Calculated properties

| crystal | symmetry | case | method | calculated smallest direct gap [eV] |
|---|---|---|---|---|
| BeZn3Se4 | P-43m | +3% uniaxial strain along [001] | MS-B86bl | 2.082 |